Within r2SCAN+rVV10, a free-standing ZrO2 slab (parent phase: polar orthorhombic Pca21, orientation: (001), cation layers: 6) (polar axis along c, 1×2 supercell (53 Å²) with 2 OH⁻ adsorbed on the positive surface and 2 H⁺ on the negative, 1 Ge substituting for Zr in the negative surface's outermost cation layer) (remark: not checked against measurements) is found to have an effective coordination number averaged over Ge sites of 4.0, a ⟨d_bond⟩ of Ge of 1.766 Å, an average Bader charge of Ge of 2.43 e and an average change in host bond vectors far from the dopant sites of 0.01 Å.